Calculated properties

According to DFT (r2SCAN), Al₇Sc₈MnF₄₈ (P-1) has a mean atomic volume of 13 A^3/atom. According to r²SCANh, Sn₁₅TiCa₁₆O₄₈ (P-1) has a mean atomic volume of 12 A^3/atom.